Calculated properties

| Compound | Case | Functional | Remark | Result |
|---|---|---|---|---|
| a-InGaZnO4 (low density, 4.75 g/cc) | O atom (of a hydroxyl; neighbours In at 2.06 Å (which has 4 O), In at 2.30 Å (5 O); H at 0.968 Å; 0.97 Å from the defect) at interstitial H (charge +1; as a hydroxyl; nearest metals In at 2.6 Å, In at 2.6 Å, Zn at 3.7 Å, Zn at 3.7 Å and Zn at 3.8 Å) | HSE06 ΔSCF on r²SCAN geometries | a learned potential made the glass; without the cell's charged background, about 0.2 eV higher per unit of positive charge | O 1s core-level binding energy shift relative to the O average in the defect-free film 1.53 eV |
| α-cristobalite SiO2 (101) with silanol number α_OH = 4.9 nm⁻² (single silanols) | O atom (in C6H19BHfN3O2; bonded to B and Hf; accepting an H bond from O) of the adsorbed product of the step B-O-H* + Hf(NMe2)4 → B-O-Hf(NMe2)3* + HNMe2 (earlier: BCl3 binds at O-H and loses Cl as HCl, then H2O replaces the grafted group's Cl with OH, releasing HCl (twice)), surface coverage 0.61 nm⁻² | r²SCAN ΔSCF on r²SCAN+rVV10 geometries | not checked against measurements; the product may have lower forms | O 1s core-level shift with respect to O bound to 2 H atoms in gaseous H2O -3.07 eV; O 1s XPS shift due to initial-state effects, relative to O with 2 bonded H neighbors in H2O vapor -0.07 eV; final-state contribution to the O 1s core-level shift relative to O bonded to 2 H in gas-phase H2O -3.00 eV |